amorphous SiO2 with 4.1 OH/nm², band of the rock of CH2 bonded to C and N (mixed with the rock of CH3 bonded to C; rock of CH3 bonded to N; the higher in wavenumber of 2 such; one mode per cell) at the reacting site before the step O-H* + (O)2Hf(NEtMe)2* → (O)3Hf(NEtMe)* + HNEtMe (earlier: Hf(NEtMe)4 binds at O-H and loses NEtMe as HNEtMe, then the grafted group loses NEtMe as HNEtMe to another O-H), simulation cell of 1.5 nm² by rev-vdW-DF2 (remark: not checked against measurements; one small patch, and a learned potential made the glass) -> IIR per cell (E ⊥ surface) 3.0 km/mol
amorphous InGaZnO4 with 6.9 OH/nm², band of the bend of OH bonded to Ga and In (one mode per cell) at the reacting site after the step O-H* + Si2Cl6 → O-Si(SiCl3)Cl2* + HCl (SiCl3 = trichlorosilyl), simulation cell of 1.2 nm² by PBEsol (remark: not checked against measurements; one small patch, and a learned potential made the glass; the product may have lower forms) -> IIR per cell (E ⊥ surface) 0.2 km/mol
clean Mo(110) surface, band of the skeletal bend at Si bonded to three C and three Mo (mixed with the Mo-C stretch of CH3 bonded to Mo and Si; symmetric Mo-Si stretch of Si bonded to three C and three Mo; one mode per cell) at the reacting site after the step SiMe3(NMe2) → SiMe3* + NMe2*, simulation cell of 1.1 nm² by r²SCAN+rVV10 (remark: not checked against measurements; the product may have lower forms) -> IIR per cell (E ⊥ surface) 5.3 km/mol
Si(100)-(2×1), with one H on each dimer atom, band of the bend of SiH bonded to three Si (2 modes per cell) at the reacting site before the step Si-H* + SiPh(OMe)3 → Si-SiPh(OMe)2* + MeOH, 1.2 nm² cell by PBEsol (remark: not checked against measurements) -> IIR per cell (E ⊥ surface) 0.1 km/mol
β-phase Si3N4 (0001) surface with areal densities of 6.0 NH2/nm² and 6.0 NH/nm², band of the antisymmetric N-H stretch of NH2 bonded to Hf (2 modes per cell) at the reacting site after the step N-Hf(NH2)(NEtMe)2* + NH3 → N-Hf(NH2)2(NEtMe)* + HNEtMe (earlier: Hf(NEtMe)4 binds at N-H and loses NEtMe as HNEtMe, then NH3 replaces the grafted group's NEtMe with NH2, releasing HNEtMe), simulation cell of 1.5 nm² by PBEsol (remark: not checked against measurements; the product may have lower forms) -> IIR per cell (E ⊥ surface) 1.8 km/mol
bare Ru(0001), band of the bend of CH bonded to two C, Pt and Ru (mixed with the C-C stretch of CH bonded to two C, Pt and Ru; C-C stretch of CH2 bonded to C and Ru; the 4th highest in wavenumber of 8 such; one mode per cell) at the reacting site after the step Pt(MeCp)Me3 → C9H15Pt* + H* (Pt(MeCp)Me3 dissociates at a C-H bond of the ring's methyl), 1.0 nm² cell by PBEsol (remark: not checked against measurements; the product may have lower forms) -> IIR per cell (E ⊥ surface) 0.1 km/mol
amorphous HfO2 with 6.7 OH/nm², band of the antisymmetric Hf-O stretch of O bonded to two Hf (one mode per cell) at the reacting site after the step O-HfCl3* + H2O → O-HfCl2(OH)* + HCl (earlier: HfCl4 binds at O-H and loses Cl as HCl), simulation cell of 1.2 nm² by PBEsol (remark: not checked against measurements; one small patch, and a learned potential made the glass; the product may have lower forms; rough, from few k-points) -> total in-plane IR intensity per cell (both components added) 290 km/mol